Calculated properties

With LAK on r²SCAN geometries, we obtain for a Ga atom (bonded to 4 O; 3.30 Å from the defect) at interstitial H (charge -1; as a hydroxyl; nearest metals In at 2.6 Å, In at 2.7 Å, In at 2.7 Å, In at 3.0 Å and In at 3.1 Å) in a-InGaZnO (In:Ga:Zn = 4:1:1) (remark: such values missed their lab check; a learned potential made the glass; it may ionize in a larger cell; metals trap two of the electrons, and in HSE06 such forms are almost never as stable as charge +1) a quadrupole interaction constant C_Q of the ⁷¹Ga nucleus of 16.4 MHz.
With ωB97X-D3(BJ), we obtain for the homogeneous gas reaction in which SiH3N(CH3)2 and TiCl4 swap ligands to yield SiH2ClN(CH3)2 and TiHCl3 a reacting Si-H bond length in reactant 1 of 1.49 Å, a Mayer bond order (MBO) of the reactive Si–H bond in the first reactant of 0.95, a Hirshfeld atomic charge on silicon in reactant 1 of 0.34 e, a second reactant's reacting Ti–Cl bond length of 2.16 Å, a Ti-Cl Mayer BO (reacting bond, reactant 2) of 1.20 and a Hirshfeld charge on Ti in the second reactant of 0.42 e.
With DD-RSH-CAM, we obtain for Cu at the Al position (Cu_{Al}) in ordered In0.5Al0.5P (P-4m2) (remark: this charge state isn't settled) a closest copper–phosphorus distance, charge state 0 of 2.37 Å, a displacement of Cu from the lattice site in charge state 0 of 0.07 Å, a closest copper–phosphorus distance, charge state -1 of 2.41 Å, a displacement of Cu from the lattice site in charge state -1 of 0.00 Å, a closest copper–phosphorus distance, charge state -2 of 2.37 Å and a displacement of Cu from the lattice site in charge state -2 of 0.01 Å.
With DD-PBE0 on HSE06 geometries, we obtain for a La–F defect pair (La_{Zr}–F_{O}) in ordered Hf0.5Zr0.5O2 (Pc) (polar orthorhombic phase, Hf and Zr in alternate (001) planes, charge -1, spin 1/2, on the O site with 1 Hf and 2 Zr at a mean 2.11 Å, about C1 symmetry, nucleus: F with 1 Zr at 2.17 Å, 1 Hf at 2.18 Å and 1 La at 2.45 Å, part of the defect, 2.17 Å from the atom with the most spin) (remark: this charge is never the stable one) an isotropic ¹⁹F hyperfine coupling constant of -4.82 MHz, an axial component b of the fluorine-19 hyperfine interaction (A∥ = a_iso + 2b) of 10.6 MHz and a net unpaired spin inside the atomic Voronoi polyhedron of 0.021 electrons.